DFT results

## stishovite (SiO2), F_{O}, 12.5% F
WC results
remark: doubtful: the moment doesn't fit the electron count, so bands are partly filled on this k-mesh
total spin moment ms of the cell: 0.589 μ_B
highest spin magnetic moment among all atomic sites: 0.221 μ_B